the gas-phase ligand exchange SiH2I2 + Al(N(CH3)2)3 → SiH2IN(CH3)2 + Al(N(CH3)2)2I was studied in transition-state theory with Eckart tunneling on ωB97M-V//ωB97X-D3(BJ) (remark: not checked against measurements; overstated, as the saddle lies below the reactants), where its log10(k∞/k_coll) at 100 °C equals -5.3, its log10(k∞/k_coll) at 200 °C equals -5.5, its log10(k∞/k_coll) at 300 °C equals -5.7 and its log10(k∞/k_coll) at 400 °C equals -5.7.